formula  space group  system  theory  remark  distance from the Sb atom to its nearest neighbour, O (charge +3) [Å]  displacement of the Sb atom from the lattice site (charge +3) [Å]  distance from the Sb atom to its nearest neighbour, O (charge +1) [Å]  displacement of the Sb atom from the lattice site (charge +1) [Å]
MgZnO2  Pmc21  Sb on Mg's site, an ordered alloy  HSE06  this charge state isn't settled  1.88  0.05  2.00  0.15